{"formula": "hexagonal Mo3TiB8", "sg": "P6/mmm, #191", "xc": "r²SCAN", "ΔH_f [eV per atom]": -0.51}
{"formula": "trigonal Ge2SiP4", "sg": "P-3m1, #164", "xc": "r2SCAN+rVV10", "magnetic moment [μB per atom]": 0.00}
{"formula": "tetragonal Cr3LaAs3", "sg": "P4/nmm, #129", "xc": "r2SCAN+rVV10", "density ρ [g/cm³]": 5.96, "energy relative to the most stable decomposition products [meV/atom]": 233, "cohesive energy per atom [eV per atom]": 4.05, "total density of states (TDOS) at E_F [per eV per atom]": 0.49}
{"formula": "La2CoN2", "sg": "I4/mmm", "xc": "r²SCAN", "remark": "the magnetic order is undecided", "largest atom-resolved magnetic moment [μB]": 1.50, "net magnetization [T]": 0.00, "absolute value of the spin polarization at E_F [%]": 0.00, "energy advantage of parallel spin alignment over the best alternative arrangement [meV per magnetic atom]": -1.2}
{"formula": "CeN", "sg": "Fm-3m", "xc": "r²SCAN", "shear modulus μ [GPa]": 80, "E [GPa]": 196}
{"formula": "orthorhombic In2PbSe4", "sg": "Pnma, #62", "xc": "r2SCAN+rVV10", "calculated minimum direct band gap [eV]": 1.48}
{"formula": "Fe2In3GaO9", "sg": "Cmcm", "xc": "r2SCAN+U", "bulk elastic modulus [GPa]": 191}
{"formula": "cubic WTi (110) surface", "sg": "Fd-3m, #227", "xc": "r2SCAN+rVV10", "surface energy γ [J/m2]": 2.82}
{"formula": "monoclinic Cu2La2O5", "sg": "Cc, #9", "xc": "r2SCAN+U", "density ρ [g/cm³]": 6.74, "energy relative to the most stable decomposition products [meV/atom]": 72}
{"formula": "tetragonal Mn2CsSbBr2", "sg": "P-42m, #111", "xc": "r²SCAN", "remark": "the magnetic order is undecided", "largest atom-resolved magnetic moment [μB]": 4.34, "net magnetization [T]": 0.00, "energy advantage of parallel spin alignment over the best alternative arrangement [meV per magnetic atom]": -217}
{"formula": "Li2CdSnTe4", "sg": "Pmn21", "case": "(110) surface", "xc": "r2SCAN+rVV10", "surface energy γ [J/m2]": 0.29}
{"formula": "trigonal ZrAl2S5", "sg": "P3m1, #156", "xc": "r2SCAN+rVV10", "mean atomic volume [Å³/atom]": 20.8}
{"formula": "LiSc4AlS8", "sg": "F-43m", "xc": "r²SCAN", "magnetic moment [μB per atom]": 0.00}
{"formula": "Fe2NiGa", "sg": "P4/nmm", "xc": "r²SCAN", "shear modulus μ [GPa]": 67, "E [GPa]": 178}
{"formula": "rhombohedral ordered Mg0.5Hg0.5O", "sg": "R-3m, #166", "xc": "r²SCAN", "bulk elastic modulus [GPa]": 107}
{"formula": "monoclinic SrSbAs2", "sg": "C2/m, #12", "xc": "r2SCAN+rVV10", "density ρ [g/cm³]": 5.45, "energy relative to the most stable decomposition products [meV/atom]": 8, "cohesive energy per atom [eV per atom]": 3.41, "total density of states (TDOS) at E_F [per eV per atom]": 0.06}